Calculated properties

PBEsol+DMFT gives the (100) surface of TmNi2P2 [I4/mmm] (3.8 Å film) a largest lasting moment of a d shell in the paramagnet of 0.039 μB, a largest instantaneous moment of a d shell of 0.968 μB and a mass enhancement of the quasiparticles of 1.121. PBEsol+DMFT predicts that MnBiS₂Br(100) [C2/m] (12.5 Å slab) (remark: not the ground state) has a largest lasting moment of a d shell in the paramagnet of 4.840 μB and a largest instantaneous moment of a d shell of 4.856 μB. PBEsol+DMFT predicts that a tellurium-for-bromine substitution in H₄MnO₂Br₂ [C2/m] (1 out of 8) (remark: not the ground state) has a largest lasting moment of a d shell in the paramagnet of 4.861 μB and a largest instantaneous moment of a d shell of 4.875 μB. PBEsol+DMFT gives Ti2Au3 [P4/nmm] a largest lasting moment of a d shell in the paramagnet of 0.402 μB, a largest instantaneous moment of a d shell of 1.683 μB and a mass enhancement of the quasiparticles of 1.351. PBEsol+DMFT predicts that a copper-for-scandium substitution (site 2 of 2) in Sc₂S₃ [Fddd] (1 out of 16) has a largest lasting moment of a d shell in the paramagnet of 0.020 μB and a largest instantaneous moment of a d shell of 0.225 μB. PBEsol+DMFT predicts that an aluminum-for-germanium substitution in inverse Heusler Fe₂CoGe (1 out of 8) has a largest lasting moment of a d shell in the paramagnet of 2.499 μB and a largest instantaneous moment of a d shell of 2.715 μB. PBEsol+DMFT predicts that HfMnIr₂ [Fm3̄m] has a largest lasting moment of a d shell in the paramagnet of 4.017 μB and a largest instantaneous moment of a d shell of 4.110 μB. PBEsol+DMFT predicts that an arsenic-for-germanium substitution (site 2 of 3) in YMn₆Ge₆ [P6/mmm] (with 16.7% arsenic) has a largest lasting moment of a d shell in the paramagnet of 2.016 μB and a largest instantaneous moment of a d shell of 2.690 μB. PBEsol+DMFT gives HfNb2TiO8 [Pmm2] a largest lasting moment of a d shell in the paramagnet of 0.164 μB and a largest instantaneous moment of a d shell of 1.449 μB. PBEsol+DMFT gives MoOBr₄ [I4] a largest lasting moment of a d shell in the paramagnet of 0.027 μB and a largest instantaneous moment of a d shell of 1.689 μB. PBEsol+DMFT gives Ta₂WTiC₄(100) [I4̄m2] (4.4 Å slab) a largest lasting moment of a d shell in the paramagnet of 0.070 μB, a largest instantaneous moment of a d shell of 1.518 μB and a mass enhancement of the quasiparticles of 1.038. PBEsol+DMFT predicts that TiFeP(001) [Pnma] (10.1 Å slab) has a largest lasting moment of a d shell in the paramagnet of 1.147 μB, a largest instantaneous moment of a d shell of 1.986 μB and a mass enhancement of the quasiparticles of 2.018.